[DD-PBE0 on HSE06 geometries] monoclinic hafnium(IV) oxide, lanthanum incorporated on the hafnium sublattice, charge 0, spin 1/2, about C1 symmetry, nucleus: O with 1 O at 2.10 Å and 4 Hf at 2.19 to 2.46 Å, 2.1 Å from the atom with the most spin: isotropic hyperfine interaction with the oxygen-17 nucleus = -72.0 MHz, anisotropic ¹⁷O hyperfine coupling constant b (A∥ = a + 2b) = -73.0 MHz, quadrupolar coupling constant χ of oxygen-17 = -7.06 MHz, Voronoi spin population of the atom = 0.448 electrons
[hybrid DFT (HSE06)] α-quartz silicon(IV) oxide (space group P3221, trigonal), boron incorporated on the silicon sublattice, charge 0, spin 1/2, about C1 symmetry, nucleus: O with 2 Si at 1.60 to 1.62 Å, 2.59 Å from the atom with the most spin: isotropic hyperfine interaction with the oxygen-17 nucleus = -2.75 MHz, anisotropic ¹⁷O hyperfine coupling constant b (A∥ = a + 2b) = -8.60 MHz, quadrupolar coupling constant χ of oxygen-17 = -5.36 MHz, asymmetry parameter η = 0.38, Voronoi spin population of the atom = 0.044 electrons, s-orbital spin population in the atom's PAW sphere = 0.001 electrons
[r2SCAN on HSE06 geometries] indium gallium zinc oxide (space group P2/m, monoclinic), nitrogen incorporated on the oxygen sublattice next to a zinc vacancy, Ga and Zn ordered in rows, charge -2, spin 1/2, on the O site with 2 Ga and 2 Zn at a mean 2.03 Å, about Cs symmetry, nucleus: O with 1 Ga at 2.06 Å and 3 In at 2.18 to 2.20 Å, 2.79 Å from the atom with the most spin, mean of 2 alike (remark: in a test radical the isotropic part was over 25% off the all-electron value): isotropic hyperfine interaction with the oxygen-17 nucleus = -9.13 MHz, anisotropic ¹⁷O hyperfine coupling constant b (A∥ = a + 2b) = -4.40 MHz
[DD-PBE0 on HSE06 geometries] monoclinic ZrO2 (space group P21/c), interstitial C, charge +3, spin 1/2, about C1 symmetry, nucleus: O with 4 Zr at 2.12 to 2.27 Å, 3.02 Å from the atom with the most spin (remark: this charge is never the stable one): isotropic hyperfine interaction with the oxygen-17 nucleus = -5.45 MHz, anisotropic ¹⁷O hyperfine coupling constant b (A∥ = a + 2b) = -3.02 MHz, quadrupolar coupling constant χ of oxygen-17 = -0.77 MHz, Voronoi spin population of the atom = 0.020 electrons
[r2SCAN on HSE06 geometries] sinoite (disilicon dinitride oxide), nitrogen-on-oxygen antisite, charge +1, spin 1, about Cs symmetry, nucleus: O with 2 Si at 1.62 to 1.63 Å, 5.18 Å from the atom with the most spin, mean of 2 alike (remark: HSE06, which gave the structure, may spread the hole too far; in a test radical the isotropic part was over 25% off the all-electron value): isotropic hyperfine interaction with the oxygen-17 nucleus = -1.97 MHz, anisotropic ¹⁷O hyperfine coupling constant b (A∥ = a + 2b) = -0.47 MHz
[DD-PBE0 on HSE06 geometries] θ-aluminum(III) oxide (space group C2/m, monoclinic), aluminum vacancy, charge +2, spin 3/2, on the Al site with 4 O at a mean 1.77 Å, about C1 symmetry, nucleus: O with 3 Al at 1.80 to 1.96 Å, 2.98 Å from the atom with the most spin (remark: a lower, rearranged state exists; the state is in doubt; the ground state is unsure): isotropic hyperfine interaction with the oxygen-17 nucleus = -16.5 MHz, anisotropic ¹⁷O hyperfine coupling constant b (A∥ = a + 2b) = -28.7 MHz, quadrupolar coupling constant χ of oxygen-17 = -7.62 MHz, Voronoi spin population of the atom = 0.522 electrons
[hybrid DFT (HSE06)] HfSiO4 (space group I41/amd), vacancy of O next to a vacancy of O, charge -3, spin 1/2, about C1 symmetry, nucleus: O with 1 Si at 1.63 Å and 2 Hf at 2.11 to 2.19 Å, 2.19 Å from the atom with the most spin: isotropic hyperfine interaction with the oxygen-17 nucleus = -4.67 MHz, anisotropic ¹⁷O hyperfine coupling constant b (A∥ = a + 2b) = -1.96 MHz, quadrupolar coupling constant χ of oxygen-17 = -3.81 MHz, asymmetry parameter η = 0.34, Voronoi spin population of the atom = 0.050 electrons
[r2SCAN on HSE06 geometries] ordered Hf0.5Zr0.5O2 (space group Pc, monoclinic), hafnium vacancy next to an oxygen vacancy, polar orthorhombic phase, Hf and Zr in alternate (001) planes, charge -1, spin 1/2, on the O site with 2 Hf and 1 Zr at a mean 2.11 Å, about C1 symmetry, nucleus: O with 2 Zr at 2.10 Å, 1 O at 2.22 Å and 1 Hf at 2.70 Å, with the most spin (remark: this charge is never the stable one; in a test radical the isotropic part was over 25% off the all-electron value): isotropic hyperfine interaction with the oxygen-17 nucleus = -79.4 MHz, anisotropic ¹⁷O hyperfine coupling constant b (A∥ = a + 2b) = -100 MHz
[hybrid DFT (HSE06)] periclase (magnesium monoxide), magnesium vacancy next to an oxygen vacancy, charge +1, spin 1/2, about C4v symmetry, nucleus: O with 5 Mg at 2.14 to 2.24 Å, with the most spin: isotropic hyperfine interaction with the oxygen-17 nucleus = -45.9 MHz, anisotropic ¹⁷O hyperfine coupling constant b (A∥ = a + 2b) = -118 MHz, quadrupolar coupling constant χ of oxygen-17 = -14.9 MHz, asymmetry parameter η = 0.00, Voronoi spin population of the atom = 0.798 electrons, s-orbital spin population in the atom's PAW sphere = 0.012 electrons
[PBEsol on HSE06 geometries] tetragonal SrTiO3 (space group I4/mcm), Al on Ti's site, charge +1, spin 1, about C1 symmetry, nucleus: O with 2 Ti at 1.90 to 2.04 Å and 2 Sr at 2.67 to 2.72 Å, 2.72 Å from the atom with the most spin, mean of 2 alike (remark: some of the distortion may be the host's own): isotropic hyperfine interaction with the oxygen-17 nucleus = -2.21 MHz, anisotropic ¹⁷O hyperfine coupling constant b (A∥ = a + 2b) = -5.23 MHz, quadrupolar coupling constant χ of oxygen-17 = -1.07 MHz, Voronoi spin population of the atom = 0.068 electrons
[PBEsol on HSE06 geometries] wurtzite zinc monoxide (space group P63mc, hexagonal), copper incorporated on the zinc sublattice, charge +1, spin 1, about C1 symmetry, nucleus: O with 1 Cu at 1.88 Å and 3 Zn at 2.00 to 2.05 Å, 1.88 Å from the atom with the most spin: isotropic hyperfine interaction with the oxygen-17 nucleus = -9.57 MHz, anisotropic ¹⁷O hyperfine coupling constant b (A∥ = a + 2b) = -9.45 MHz, quadrupolar coupling constant χ of oxygen-17 = -1.96 MHz, Voronoi spin population of the atom = 0.172 electrons
[hybrid DFT (HSE06)] rutile tin(IV) oxide (space group P42/mnm, tetragonal), nitrogen incorporated on the oxygen sublattice next to an oxygen vacancy, charge +2, spin 1/2, about C2v symmetry, nucleus: O with 3 Sn at 2.06 to 2.08 Å, 2.99 Å from the atom with the most spin, mean of 4 alike: isotropic hyperfine interaction with the oxygen-17 nucleus = -0.09 MHz, anisotropic ¹⁷O hyperfine coupling constant b (A∥ = a + 2b) = -1.34 MHz, quadrupolar coupling constant χ of oxygen-17 = 6.34 MHz, asymmetry parameter η = 0.06, Voronoi spin population of the atom = 0.005 electrons, integrated p spin density inside the atomic PAW sphere = 0.004 electrons
[hybrid DFT (HSE06)] bixbyite diindium trioxide (space group Ia-3, cubic), nitrogen incorporated on the oxygen sublattice, charge 0, spin 1/2, about C1 symmetry, nucleus: O with 4 In at 2.11 to 2.27 Å, 2.88 Å from the atom with the most spin: isotropic hyperfine interaction with the oxygen-17 nucleus = -9.81 MHz, anisotropic ¹⁷O hyperfine coupling constant b (A∥ = a + 2b) = -7.82 MHz, Voronoi spin population of the atom = 0.041 electrons, s-orbital spin population in the atom's PAW sphere = 0.002 electrons, integrated p spin density inside the atomic PAW sphere = 0.038 electrons
[hybrid DFT (HSE06)] rutile germanium(IV) oxide, nitrogen incorporated on the oxygen sublattice next to an oxygen vacancy, charge +2, spin 1/2, about C2v symmetry, nucleus: O with 3 Ge at 1.88 to 1.90 Å, 3.21 Å from the atom with the most spin, mean of 2 alike: isotropic hyperfine interaction with the oxygen-17 nucleus = 0.53 MHz, anisotropic ¹⁷O hyperfine coupling constant b (A∥ = a + 2b) = -0.61 MHz, quadrupolar coupling constant χ of oxygen-17 = 7.95 MHz, asymmetry parameter η = 0.13, Voronoi spin population of the atom = 0.002 electrons, integrated p spin density inside the atomic PAW sphere = 0.001 electrons
[DD-PBE0 on HSE06 geometries] β-Ga2O3 (space group C2/m), vacancy of Ga, charge -1, spin 1, on the Ga site with 4 O at a mean 1.84 Å, about C2h symmetry, nucleus: O with 4 Ga at 1.88 to 2.10 Å, 2.74 Å from the atom with the most spin, mean of 4 alike: isotropic hyperfine interaction with the oxygen-17 nucleus = -2.29 MHz, anisotropic ¹⁷O hyperfine coupling constant b (A∥ = a + 2b) = -2.32 MHz, quadrupolar coupling constant χ of oxygen-17 = -2.27 MHz, Voronoi spin population of the atom = 0.024 electrons